DFT results

Within GGA-PBEsol, InCuSc in F-43m, no. 216 (remark: without LO-TO splitting) is found to have a highest Γ-point phonon frequency of 216 cm⁻¹.
Within PET-OMAD-S (machine-learned potential), Zn3Cd3S2Te4 in Cm, no. 8 ((001) plane strained biaxially by +0.5%) (remark: without LO-TO splitting) is found to have a highest Γ-point phonon frequency of 275 cm⁻¹.